A surface Si atom (bonded to 3 Si, and to Zr of the adsorbate; 0.1 Å below the adsorbate-free surface's top heavy atom; one of 2 alike) beside intact adsorbed Zr(NMe2)4 on bare Si(100), with buckled dimers (p(2×2)) (coverage 0.85 per nm²) was studied in HSE06 ΔSCF on r2SCAN+rVV10 geometries (remark: its lab check passed, but had no case like this), where its core-level Si 2p3/2 binding energy (from the vacuum level of the adsorbate-free surface, calibrated to one measured line) equals 103.77 eV and its core-level Si 2p3/2 binding-energy shift (relative to the substrate's own line) equals -0.52 eV. Within PBEsol ΔSCF on r2SCAN+rVV10 geometries, a surface Si atom (bonded to 2 Si and 4 Ti, and to S of the adsorbate; 0.1 Å above the adsorbate-free surface's top heavy atom) beside reacted H2S (split into SH (on Si and Ti) and H (on Si and Ti)) on TiSi2(001) (Strukturbericht C54, clean surface) (areal coverage of 0.64 per square nanometer) (remark: its lab check passed, but had no case like this; the thin slab distorts; the surface is metastable, as it has a lower form; other products may be lower) is found to have a core-level Si 2p3/2 binding energy (from the Fermi level, calibrated to one measured line) of 99.80 eV and a core-level Si 2p3/2 binding-energy shift (relative to the substrate's own line) of 0.64 eV. A Si atom (in C4H12N2Si; bonded to H and 2 N, and to O of the surface) of the adsorbed product of the step O-SiH(NMe2)2* + H → O-SiH(NMe2)(NMeCH2)* + H2 (earlier: SiH(NMe2)3 binds at O-H and loses NMe2 as HNMe2) on OH-terminated α-cristobalite SiO2(101) bearing 4.9 single Si–OH groups per square nanometer (areal coverage of 0.61 per square nanometer) was studied in PBEsol ΔSCF on r2SCAN+rVV10 geometries (remark: its lab check passed, but had no case like this; the product may have lower forms), where its core-level Si 2p3/2 binding energy (from the vacuum level of the adsorbate-free surface, calibrated to one measured line) equals 107.08 eV and its core-level Si 2p3/2 binding-energy shift (relative to the substrate's own line) equals -1.32 eV. Within PBEsol ΔSCF on r2SCAN+rVV10 geometries, a surface Si atom (bonded to 4 Ni and Si, and to N of the adsorbate; level with the adsorbate-free surface's top heavy atom) beside intact adsorbed pyridine on bare NiSi (010) substrate (Pnma axes, b < a, c) (areal coverage of 0.89 per square nanometer) (remark: its lab check passed, but had no case like this; the thin slab distorts; the surface is metastable, as it has a lower form) is found to have a core-level Si 2p3/2 binding energy (from the Fermi level, calibrated to one measured line) of 99.92 eV and a core-level Si 2p3/2 binding-energy shift (relative to the substrate's own line) of 0.16 eV. A Si atom (in ClH2Si; bonded to 2 H and Cl, and to Al of the surface) of reacted SiH2Cl2 (split into ClH2Si (on Al) and Cl (on Al)) on pristine Al(111) (areal coverage of 0.91 per square nanometer) was studied in r2SCAN ΔSCF on r2SCAN+rVV10 geometries (remark: its lab check passed, but had no case like this; other products may be lower), where its core-level Si 2p3/2 binding energy (from the Fermi level, calibrated to one measured line) equals 100.32 eV. A surface Si atom (bonded to H, 3 Co and 3 Si, and to Si of the adsorbate; 0.1 Å below the adsorbate-free surface's top heavy atom) beside reacted SiH3Cl (split into SiH3 (on Co and Si) and Cl (on Co and Si)) on clean CoSi2(111) surface with Si–Co–Si trilayer termination (areal coverage of 0.91 per square nanometer) was studied in RPBE ΔSCF on r2SCAN+rVV10 geometries (remark: its lab check passed, but had no case like this; other products may be lower), where its core-level Si 2p3/2 binding energy (from the Fermi level, calibrated to one measured line) equals 99.53 eV and its core-level Si 2p3/2 binding-energy shift (relative to the substrate's own line) equals 0.04 eV. Within r2SCAN ΔSCF on r2SCAN+rVV10 geometries, a Si atom (bonded to 3 Cl and Si) of intact adsorbed Si2Cl6 on (0001) surface of β-Si3N4 with NH2 and NH coverages of 6.0 and 6.0 nm⁻² (areal coverage of 0.67 per square nanometer) (remark: its lab check passed, but had no case like this) is found to have a core-level Si 2p3/2 binding energy (from the vacuum level of the adsorbate-free surface, calibrated to one measured line) of 106.66 eV, a core-level Si 2p3/2 binding-energy shift (relative to the substrate's own line) of 1.99 eV, an initial-state part of the Si 2p3/2 shift (relative to the substrate's own line) of 2.00 eV and a final-state (screening) part of the Si 2p3/2 shift (relative to the substrate's own line) of -0.01 eV.